Simulation summary

## potassium interstitial in amorphous Al2SiO5, EF = Eg/2 above the VBM
PBEsol on r²SCAN geometries results
remark: not checked against measurements; a learned potential made the glass
most stable charge state: 1 e

## sodium interstitial in amorphous Al3O3N, EF = Eg/2 above the VBM
r²SCAN+rVV10 on r²SCAN geometries results
remark: not checked against measurements; a learned potential made the glass
most stable charge state: 1 e

## surplus Na atom in BPSG with three B and two P atoms per 14 Si atoms, EF = Eg/2 above the VBM
DD-PBE0 on r²SCAN geometries results
remark: not checked against measurements; the glass is a bond-switching model
most stable charge state: 1 e

## silver interstitial in amorphous As2Se3, EF = Eg/2 above the VBM
HSE06 on r²SCAN geometries results
remark: the same calculation in r2SCAN missed its lab check; a learned potential made the glass; no lower charge was tried; the guest binds to a flaw of the glass in some cells
most stable charge state: -1 e

## interstitial Co in organosilicate glass (SiCOH) with a methyl-to-Si ratio of 1, EF = Eg/2 above the VBM
r2SCAN meta-GGA results
remark: not checked against measurements; the glass is a bond-switching model; a higher charge may be more stable
most stable charge state: 1 e

## copper interstitial in amorphous Nb2O5, EF = Eg/2 above the VBM
r2SCAN meta-GGA results
remark: not checked against measurements; a learned potential made the glass
most stable charge state: 2 e

## Al atom dissolved interstitially in amorphous SiBCN with 8% H content, EF = Eg/2 above the VBM
PBEsol on r²SCAN geometries results
remark: not checked against measurements; the glass is a bond-switching model; the guest binds to a flaw of the glass in some cells; this method may prefer other sites
most stable charge state: 1 e

## Si in Fd-3m, N on Si's site at the Lomer edge dislocation, Burgers vector 1/2⟨110⟩, line along ⟨110⟩, glide plane (001), core structure: 5/7 ring, one defect per 15.4 Å of line
HSE06 on r²SCAN geometries results
remark: not checked against measurements; the crystal between the cell's cores is strongly sheared
most stable charge state (at the core, Fermi level at mid-gap): 1 e
most stable charge state (in the bulk, Fermi level at mid-gap): 0.00 e
transition level above the bulk valence band (+1/0, in the bulk): 0.45 eV
transition level above the bulk valence band (0/-1, in the bulk): 0.94 eV